{"formula": "substitutional Mg on an In site with added H near the amorphous HfO2/amorphous In2O3 interface", "case": "z = 3.0 Å into amorphous In2O3, with z = 0 at interface 1", "xc": "DFT (r2SCAN)", "remark": "one site in one model; includes a wider rearrangement of the stack; its depth differs with its charge; not checked against measurements", "binding energy (positive if bound) relative to interstitial H 4.9 Å into the amorphous In2O3, Fermi level at the VBM of amorphous In2O3 [eV]": 0.04}